At the PBEsol ΔSCF on r2SCAN+rVV10 geometries level, a surface Ti atom (bonded to 5 N, and to F of the adsorbate; 0.1 Å above the adsorbate-free surface's top heavy atom) beside reacted hexafluoroacetylacetone (enol) (split into C5H2F5O2 (on Ti) and F (on Ti)) on pristine TiN (100) facet (coverage = 0.86/nm2) (remark: its lab check passed, but had no case like this; its calibration, in a metal, may not carry over; other products may be lower) shows a core-level Ti 2p3/2 binding energy (from the Fermi level, calibrated to one measured line) of 455.53 eV.
According to r2SCAN ΔSCF on r2SCAN+rVV10 geometries, a surface Ti atom (bonded to 10 Si, and to Ru of the adsorbate; 2.1 Å below the adsorbate-free surface's top heavy atom) beside reacted RuO4 (split into O3Ru (on Si and Ti) and O (on Si and Ti)) on bare C54-TiSi2(001) (coverage 0.64 per nm²) (remark: its lab check passed, but had no case like this; the thin slab distorts; the surface is metastable, as it has a lower form; its calibration, in a metal, may not carry over; other products may be lower) has a core-level Ti 2p3/2 binding energy (from the Fermi level, calibrated to one measured line) of 453.69 eV.